First-principles data

Within r2SCAN+rVV10, the (11-20) face of rhombohedral MgSiN2 (R-3m) (4.2 Å film) (remark: doubtful: it includes the strain energy of another functional's geometry) is found to have a surface energy γ of 3.09 J/m².

Within PBEsol0, the Se_Sn[0] defect (next to 6 S) in monoclinic TiSn3S7Se (Cm) (24-atom cell) is found to have a calculated largest energy gap near the Fermi level of 1.832 eV and a calculated gap between the highest occupied and lowest unoccupied levels of 1.832 eV.

Within optB88-vdW, orthorhombic NiSBr (Pmmn) is found to have a volume per atom of 20.3 Å^3/atom.

A thin (100)-oriented layer of SrCaTi2O6 (about 8 Å thick, with S for the outermost O) was studied in DFT-PBE, where its calculated lowest direct bandgap equals 1.416 eV.

Within HSE06@PBE, a sheet of ZrSeS2 (Pm) (1 layer) is found to have a calculated energy band gap of 1.85 eV.

Within DFT (r2SCAN), tetragonal SnPbS2 (P4/mmm) is found to have a D_calc of 6.310 g/cm3, a mean nearest-neighbour distance of 2.948 Å, a mean bond length at the Pb site for 6-fold coordination of 2.949 Å and a mean bond length at the Sn site for 6-fold coordination of 2.949 Å. Measurements on SnPbS2 (teallite, Pnma) find a density of 6.36 g/cm³ (measured specific gravity).

trigonal PbSiN2 (P3m1) was studied in SCAN, where its calculated energy band gap equals 0.94 eV.

Within PBEsol0, cubic Na3AsSe3 (P213) is found to have a calculated largest energy gap near the Fermi level of 3.674 eV and a calculated gap between the highest occupied and lowest unoccupied levels of 3.674 eV.

hexagonal InAl3C3 (P-6m2) was studied in DFT-PBEsol, where its formation energy per atom equals 0.32 eV atom⁻¹.

Within DFT-PBEsol, a two-dimensional crystal of Sn3GeS4Se4 is found to have a cell parameter a of 7.336 Å, a mean nearest-neighbour distance of 2.544 Å, a z_max − z_min of the atomic positions of 3.084 Å and a mean bond length at the S site for 3-fold coordination of 2.558 Å.

Within MACE-MPA-0 (machine-learned potential), Li3AlGa2O6 (C2/m) is found to have a formation energy per atom of -2.17 eV atom⁻¹.

Within PBE+D3(BJ), the Bi_Sn defect in rhombohedral PbSnI4 (R-3m) (1 in 4) is found to have a cell parameter a of 4.573 Å, a cell length c of 41.31 Å, an average distance from the impurity site to the 6 nearest atoms of 3.186 Å and a relative change in mean atomic volume of 1.081 %.